First-principles data

Compound, Symmetry, Theory, σ_abs/V for a small spherical nanoparticle in water at λ = 400–700 nm [μm²/μm³], σ_abs/V for a small spherical nanoparticle in water at λ = 700–1350 nm [μm²/μm³]
GeMg2Ni2, #71, DFT-r2SCAN, 20, 6.2
As2LaPd2, #129, DFT-r2SCAN, 18, 8.3
BaSr3Nb4O12, P4/mmm, DFT-r2SCAN, 12, 52
GaRh5Ti2, #55, DFT-r2SCAN, 6.3, 3.2
AuInY2, #123, DFT-r2SCAN, 17, 5.9
MgNiSn3, C2/m, DFT-r2SCAN, 12, 3.2
CrB-type HfAl, Cmcm, DFT-r2SCAN, 15, 6.2
AlIr2Mg2NiZr3, #38, DFT-r2SCAN, 15, 4.9
Bi2Pd9Te, #123, DFT-r2SCAN, 14, 4.3
Ag2Hf, #139, DFT-r2SCAN, 16, 5.1
InPPd3, #1, DFT-r2SCAN, 18, 5.0
AgCuLa2, #31, DFT-r2SCAN, 26, 4.5
Mg2Ni12P7, P-3, DFT-r2SCAN, 18, 6.3
AlAu6Pd, #38, DFT-r2SCAN, 24, 2.9
GaNi9Zr2, #123, DFT-r2SCAN, 11, 2.2
IrNiRhSc, #47, DFT-r2SCAN, 13, 3.1